Calculated properties

CdI2, isolated sheet | DFT (PBEsol) | E_vac − E_VBM: 6.3 eV
GeAsSe, isolated sheet, +2% uniaxial strain in its plane, at right angles to a shortest lattice vector, other dimensions held | DFT (PBE) | E_vac − E_VBM: 5.7 eV
LiAlCl4, isolated sheet | DFT (PBEsol) | E_vac − E_VBM: 7.6 eV
YCl3, isolated sheet, +0.75% biaxial strain in its plane | HSE06@PBE | E_vac − E_VBM: 9.4 eV
CrI3, isolated sheet | r2SCAN meta-GGA | E_vac − E_VBM: 6.1 eV
Sb2Ge3O9, isolated sheet, +1.5% uniaxial strain in its plane, at right angles to a shortest lattice vector | DFT-LDA | E_vac − E_VBM: 6.6 eV
Sb2S3, isolated sheet, +0.75% biaxial strain in its plane | optB88-vdW | E_vac − E_VBM: 5.7 eV
ordered W0.5Mo0.5S2, isolated sheet, -2% uniaxial strain along a shortest lattice vector | LAK | E_vac − E_VBM: 6.0 eV
As2Se3, isolated sheet | HSE06@PBE | E_vac − E_VBM: 5.4 eV
CdSnCl4, isolated sheet | DFT (PBE) | E_vac − E_VBM: 6.8 eV
CdSe, sheet | r2SCAN+rVV10 | E_vac − E_VBM: 5.3 eV
ordered W0.5Mo0.5S0.5Te1.5, isolated sheet | HSE06 hybrid DFT (remark: doubtful) | E_vac − E_VBM: 5.0 eV
WMoSe4, sheet, +3% biaxial strain in its plane | DFT-LDA | E_vac − E_VBM: 5.5 eV
InSb3Se2Te4, isolated sheet | DFT (PBE) (remark: doubtful) | E_vac − E_VBM: 4.9 eV
LaLuGeI2, sheet | HSE03 (remark: doubtful) | E_vac − E_VBM: 4.7 eV
RuNiBr6, isolated sheet | DFT (PBEsol) (remark: doubtful) | E_vac − E_VBM: 5.8 eV